When half-Heusler TiNiGe is calculated with DFT-r2SCAN, the stiffness matrix element C44 is 104.0 GPa. We ran PET-MAD-S 1.6 (machine-learned potential) on Pb2MgS2Se (P3m1, #156) and found that its stiffness matrix element C44 is 39.36 GPa. We ran MACE-MPA-0 (machine-learned potential) on Sc2GaAlO6 (R3) and found that its stiffness matrix element C44 is 83.15 GPa. We ran PET-OMat-S (machine-learned potential) on Ga3Al3PAs5 (P3m1) and found that its stiffness matrix element C44 is 34.01 GPa.